Computed values

compound & space group & system & method & remark & result \\
\hline
PtRhSr (011) & Imma, No. 74 & top layer Pt, then Sr & DFT-r2SCAN & - & electron work function 2.99 eV \\
Pb₂Se₅ (100) & P1, No. 1 & top layer 2 Se, then Se, from the bulk band edges & r²SCAN+rVV10 & - & valence band maximum below the vacuum level 5.27 eV \\
SrCa(O2)2 & C2/m & (100) surface, ending in O over O and SrCa, from the bulk band edges & DFT-HSE06 & - & valence band maximum below the vacuum level 5.51 eV \\
ordered zinc-blende In₀.₅Ga₀.₅As & - & Alᵢ migration, q = +3 & RPA+ on HSE06's orbitals & The program warned of gap_may_close & diffusion barrier in the (0 0 1) plane 1.20 eV \\
Ca2PdAl3 & P63/mmc & (10-10) surface, ending in Ca2Al over 2 Al & DFT-r2SCAN & - & scalar surface stress ½ Tr f (positive if tensile) 1.3 N/m \\
DyNbO4 & I41/a & Ti on Nb's site & DFT-HSE06 & 4f levels left out & charge-state transition level (+1/−1) referenced to the VBM 1.20 eV; charge-state transition level (+1/−1) under the CBM 4.26 eV \\
Zr2MnPd & P4/mmm & neutral Mn vacancy, Mn-rich & DFT-r2SCAN & - & Δμ_tot -0.9 μB \\
Ga₀.₂₅V₁.₇₅O₃ & C2/c, No. 15 & configurationally random alloy & r²SCAN+U & - & volume 10.1 Å^3/atom \\
eitelite Na₂MgC₂O₆ (01-12) & - & top layer O, then Na, from the bulk band edges & DFT-HSE06 & - & conduction band minimum below the vacuum level 0.62 eV \\
Ta₂MgO₆ (110) & P4₂/mnm, No. 136 & top layer 2 O, then O, from the bulk band edges & DFT-HSE06 & - & conduction band minimum below the vacuum level 4.18 eV \\
rutile GeO₂ & P4₂/mnm, No. 136 & Sb-vacancy pair (Sb_Ge–V_Ge) & DFT-HSE06 & the host may rearrange around Sb_Ge–v_Ge(+3); a lower state of Sb_Ge–v_Ge(+3) may be missing; the host may rearrange around Sb_Ge–v_Ge(+1) & charge-state transition level (+3/+1) referenced to the VBM 0.43 eV; charge-state transition level (+3/+1) under the CBM 3.31 eV \\
BiAgCa₂S₄ & Fmm2, No. 42 & H interstitial (Hᵢ) & DFT-HSE06 & - & charge-state transition level (+1/0) referenced to the VBM 1.31 eV; donor ionization energy (+1/0) 0.00 eV \\